First-principles data

## N adatom on Pt(111), the most weakly bound atom of an adsorbed layer of 10.6 N atoms/nm² (5 per cell), with the others left on the surface, most stable site
rev-vdW-DF2 results
remark: metastable, as a structure with two adatoms bonded lies lower
N vibrational frequency (lowest of three modes, frozen lattice): 506 cm-1
median of the three nitrogen vibration frequencies in the rigid-lattice approximation: 514 cm-1
vibrational wavenumber of N in the frozen host (highest of its three modes): 592 cm-1

## transition state of nitrogen in-diffusion at the Si–Ti-terminated TiSi(210) surface, axes b < c < a, the most weakly bound atom of an adsorbed layer of 5.1 N atoms/nm² (5 per cell), with the others left on the surface, between its most stable site up to 2.15 Å deep and that 2.15 to 4.3 Å deep
rev-vdW-DF2 results
N vib. freq. (fixed host, lower of 2 modes ⊥ to path): 488 cm-1
higher frequency of the two N modes orthogonal to the reaction coordinate in a rigid host: 736 cm-1

## transition state of nitrogen in-diffusion at the Si–Ti-terminated Ti$_{5}$Si$_{3}$(0001) surface, the most weakly bound atom of an adsorbed layer of 4.2 N atoms/nm² (2 per cell), with the others left on the surface, between its most stable site on the surface and that up to 2.15 Å deep
rev-vdW-DF2 results
remark: a whole plane shifted sideways, so it may depend on the slab's size; rough, as the saddle is mainly a motion of other atoms
N vib. freq. (fixed host, lower of 2 modes ⊥ to path): 359 cm-1
higher frequency of the two N modes orthogonal to the reaction coordinate in a rigid host: 772 cm-1